bulk polar orthorhombic (Pca21) ZrO2; r2SCAN+rVV10 (remark: not checked against measurements); volume per cation: 33.93 Å³; energy with respect to the bulk monoclinic (P21/c) phase: 34.8 meV per cation
bulk α-PbO2-type (Pbcn) TiO2; r2SCAN+rVV10 (remark: not checked against measurements); volume per cation: 30.44 Å³